First-principles data

compound; case; functional; remark; quadrupole coupling C_Q of ¹⁷O [MHz]; field-gradient asymmetry η
amorphous oxide with a metal composition of In:Ga:Zn = 1:4:1; O atom (bonded to 1 In, 2 Ga and 1 Zn at 1.88 to 2.29 Å), quenched structure 5, no defects; r2SCAN; "such values missed their lab check; a learned potential made the glass"; -4.14; 0.25
non-crystalline In-Ga oxide of metal composition In:Ga = 3:1; "O atom (bonded to 4 In; 3.98 Å from the defect) at interstitial H (charge +1; as a hydroxyl; nearest metals In at 2.6 Å, Ga at 2.6 Å, Ga at 2.7 Å, In at 2.9 Å and In at 2.9 Å)"; r2SCAN; "such values missed their lab check; a learned potential made the glass"; 3.23; 0.65